Calculated properties

SOGGA predicts that Fr2Li3IBr4 [Cm] has an energy of mixing ΔE_mix (reference states: Fr2Li3I5 and Fr2Li3Br5, both in space group C2/m) of 1.699 meV atom⁻¹.